DFT results

- MgTiIrAl (F-43m), (110) surface, 4.4 Å film: hybrid DFT (HSE06) (remark: doubtful: it includes the strain energy of another functional's geometry) surface formation energy 1.7 J m-2
- ThIrBi (F-43m), (110) surface, 7.2 Å film: DFT-PBEsol surface formation energy 1.2 J m-2
- CaY3Zr2N6 (C2/m): DFT-PBEsol elastic-constant Debye temperature T<sub>D</sub> 667.2 K
- Ta<sub>2</sub>Rh<sub>2</sub>In, slab model of the (001) surface, about 8 Å thick (on the ordered crystal's own axes), with Nb for the outermost Ta: hybrid DFT (HSE06) density of states N(E) averaged over approximately E<sub>F</sub> ± 0.2 eV 0.848 states/eV per atom
- In<sub>3</sub>As<sub>2</sub>Sb (Cmc2<sub>1</sub>), (010) surface, 11.4 Å film: hybrid DFT (HSE06) (remark: doubtful: it includes the strain energy of another functional's geometry) surface formation energy 0.4 J m-2
- BaMgIn<sub>3</sub>Ga (P3m1): SOGGA11 average volume per atom 30 Å^3/atom
- TaMoSe<sub>4</sub>, Cl replacing Se (next to 3 Ta) in a sheet, 1 in 24: DFT-PBEsol energy of substitution -0.7 eV
- MgIrZn (C2/m), neutral Mg antisite on the Zn site, 36-atom cell, from the pure elements: DFT (LDA) (remark: doubtful: it includes the strain energy of another functional's geometry) formation energy E<sub>f</sub> 0.3 eV